Computed values

## reaction CuI* + Zn* → ZnI* + Cu* on Cu(111)
optB88-vdW//rev-vdW-DF2 results
remark: the same calculation in rev-vdW-DF2 missed its lab check; no saddle, and the path may rise further; the top lies below the separated reactants or products
energy of the proposed path's top above the separately adsorbed reactants: 0.12 eV

## OH-terminated amorphous SiO<sub>2</sub> (4.1 OH nm⁻²), etch step (*O)2SiF2 + H2S(g) → (*O)SiF2(SH) + *OH (H2S breaking the Si-O back bond; once the site has reacted with 1 HF), at the Si that starts bonded to F at 1.57, F at 1.58, O at 1.60 and O at 1.61 Å, whose 1.61 Å bond breaks, 1.45 nm² cell
RPBE//r2SCAN+rVV10 results
remark: not checked against measurements; one patch of a glass that a learned potential made; one site of one small amorphous model; the surface is metastable, as it has a lower form
adsorption energy before reaction (negative if bound): -0.10 eV
reaction energy (from the separated reactants to the product): 0.41 eV
reaction energy (from the separated reactants to the product, at the best site found): 0.30 eV

## the L12 Al3Sc(111) / about 5 Å of melt-quenched TiN / L12 Al3Sc(111) junction, the lowest in energy of 3 small samples, listed from the bottom up, close-packed rows parallel, the two leads aligned
GGA-PBEsol results
remark: the same calculation in r2SCAN missed its lab check; a learned potential made the glass; the film has reacted with the leads
rigid work of separation (at the weakest rigid cut): 2.65 J/m²
relaxed work of separation (at the weakest rigid cut): 2.52 J/m²
rigid work of separation (between the lower Al3Sc and the TiN): 4.09 J/m²
rigid work of separation (between the TiN and the upper Al3Sc): 6.29 J/m²

## third transition state in the aqueous cleavage of the B-N bond of B(OH)2-NHB(NH2)2 (a cluster model of boron nitride) by F⁻, 3 further explicit waters, etchant at 1 mol/L, associative path; at this point: H transfer
B3LYP-D4/C-PCM results
B-N distance (bond to the leaving group): 1.676 Å
magnitude of the imaginary frequency: 903 cm-1

## gaseous LaCl3(C2H4)
PBE0-D3(BJ) results
dipole moment: 2.57 D
HOMO energy: -8.64 eV
calculated HOMO-LUMO gap: 6.17 eV
zero-point energy: 144.6 kJ/mol
standard entropy at 298 K: 465 J/(mol K)
harmonic wavenumber of the strongest infrared band: 317 cm-1

## β-silicon nitride (#176), magnesium on the silicon site (MgSi), charge 0, spin 1, about Cs symmetry, nucleus: N with 2 Si at 1.73 Å and 1 Mg at 2.02 Å, 3.09 Å from the atom with the most spin
r2SCAN on HSE06 geometries results
quadrupole coupling eQVzz/h of ¹⁴N: 2.87 MHz
net spin on the atom (in its Voronoi cell): 0.518 electrons

## glassy InGaZnO<sub>4</sub>, O atom (neighbours Zn at 1.89 Å (which has 5 O), Zn at 1.95 Å (3 O), In at 2.05 Å (6 O); 2.84 Å from the defect) at an O vacancy holding two H (charge 0; as two H on metals; the missing O was bonded to 3 In and 1 Zn; nearest metals In at 2.1 Å, In at 2.3 Å, Zn at 2.3 Å, In at 2.4 Å and Zn at 2.9 Å)
HSE06 ΔSCF on r2SCAN geometries results
remark: not checked against measurements; a learned potential made the glass; includes a lasting rearrangement of the glass
core-level O 1s binding-energy shift (relative to its element's mean in the defect-free film): -0.61 eV

## splitting of a free BBrI<sub>2</sub> molecule into neutral BI<sub>2</sub> and Br fragments
ωB97M-V//ωB97X-D3(BJ) results
remark: not checked against measurements
bond dissociation energy at 0 K: 4.19 eV